First-principles data

the reaction Ru(CH2CHCH2)2(cod)* → Ru(cyclo[CCH2CH2CHCHCH2CH2CH])(CH2CHCH2)2* + H* on Ru(0001) precovered with 7.5 O per nm² (1.59 nm² cell, cod: 1,5-cyclooctadiene) was studied in optB88-vdW//rev-vdW-DF2 (remark: the same calculation in rev-vdW-DF2 missed its lab check on clean surfaces' barriers; the barrier may be too high, as the path starts above the reactants' lowest state; any barrier to entering the layer is left out), where its transition-state energy referenced to the vapor-phase reactant equals -0.19 eV.